DFT-HSE06 predicts that an Y–Si defect pair (YAl–SiAl) in wurtzite aluminum nitride (charge 0, spin 1/2, about C1 symmetry, nucleus: N with 1 Si at 1.82 Å and 3 Al at 1.90 to 1.93 Å, 1.82 Å from the atom with the most spin) has an isotropic ¹⁴N hfcc of 33.7 MHz, an axial part b of the ¹⁴N hyperfine interaction (A∥ = a_iso + 2b) of 1.67 MHz, a CQ(¹⁴N) of 1.03 MHz, a nuclear quadrupole coupling asymmetry η of 0.36, a net spin within the atom's Voronoi cell of 0.062 electrons and a PAW-sphere s spin population of the atom of 0.010 electrons.